First-principles data

- step in which adsorbed MoO(OH)Br$_{2}$ and adsorbed H react to give adsorbed MoOBr$_{2}$ and adsorbed H$_{2}$O on Mo(111): harmonic transition-state theory on RPBE//rev-vdW-DF2 (remark: the barrier may be far too high, as the path may not begin at the reactant's lowest pose; only an estimate, as no saddle converged; further bonds break past the saddle) log10 of the forward rate constant in s⁻¹ (200 °C, per site at unit coverages) 2.4, log10 of the forward rate constant in s⁻¹ (300 °C, per site at unit coverages) 4.4, log10 of the forward rate constant in s⁻¹ (400 °C, per site at unit coverages) 5.9, log10 of the backward rate constant in s⁻¹ (300 °C, per site at unit coverages) 7.5